[r²SCAN] InGaZnO4 with an amorphous structure, In atom (bonded to 5 O and 1 H; to 5 O without the defect; 2.08 Å from the defect) at interstitial H (charge -1; as H on metal; nearest metals In at 2.1 Å, In at 2.1 Å, Zn at 2.7 Å, Ga at 2.7 Å and In at 2.7 Å) (remark: such values missed their lab check, which had only other elements; a learned potential made the glass; usually not the lowest form at this charge; the sign means little, as η is near 1): quadrupole coupling C_Q of ¹¹⁵In = -188 MHz, field-gradient asymmetry η = 0.98
[r2SCAN with semicore states] amorphous oxide with a metal composition of In:Ga:Zn = 2:1:1, In atom (bonded to 6 O at 2.14 to 2.29 Å), quenched structure 5, no defects (remark: such values missed their lab check, which had only other elements; a learned potential made the glass; the sign means little, as η is near 1): quadrupole coupling C_Q of ¹¹⁵In = -103 MHz
[LAK on r2SCAN geometries] amorphous oxide with a metal composition of In:Ga:Zn = 10:1:1, In atom (bonded to 4 O and 1 H; to 5 O without the defect; 1.95 Å from the defect) at interstitial H (charge -1; as H on metal; nearest metals In at 1.9 Å, In at 1.9 Å, In at 2.4 Å, Zn at 2.7 Å and In at 3.0 Å) (remark: such values missed their lab check, which had only other elements; a learned potential made the glass; usually not the lowest form at this charge): quadrupole coupling C_Q of ¹¹⁵In = 298 MHz
[LAK on r2SCAN geometries] amorphous oxide with a metal composition of In:Ga:Zn = 4:2:3, In atom (bonded to 6 O; 3.13 Å from the defect) at an O vacancy holding two H (charge +2; as one H on metal and a hydroxyl; the missing O was bonded to 3 In; nearest metals In at 2.1 Å, In at 2.5 Å, Zn at 2.8 Å, In at 2.9 Å and Zn at 3.4 Å) (remark: such values missed their lab check, which had only other elements; a learned potential made the glass): quadrupole coupling C_Q of ¹¹⁵In = -112 MHz
[HSE06 on r2SCAN geometries] amorphous oxide with a metal composition of In:Ga:Zn = 3:1:2, In atom (with a share of the trapped electrons; neighbours O at 2.09, 2.17, 2.31, 2.42 and 2.45 Å; nearest metal In at 3.03 Å; 1.65 Å from the defect) at an O vacancy (charge 0; the missing O was bonded to 2 In and 1 Ga; nearest metals In at 1.5 Å, In at 1.6 Å, Ga at 2.9 Å, Ga at 3.1 Å and In at 3.4 Å) (remark: such values missed their lab check, which had only other elements; a learned potential made the glass; it may ionize in a larger cell; includes a lasting rearrangement of the glass; the sign means little, as η is near 1): quadrupole coupling C_Q of ¹¹⁵In = -257 MHz, field-gradient asymmetry η = 0.85
[HSE06 on r2SCAN geometries] amorphous In-Ga-Zn oxide (In:Ga:Zn = 3:1:1), In atom (bonded to 6 O; 2.09 Å from the defect) at an O vacancy holding one H (charge +1; as H on metal; the missing O was bonded to 3 In; nearest metals In at 2.1 Å, In at 2.1 Å, In at 2.1 Å, Ga at 3.5 Å and In at 3.8 Å) (remark: such values missed their lab check, which had only other elements; a learned potential made the glass): quadrupole coupling C_Q of ¹¹⁵In = 171 MHz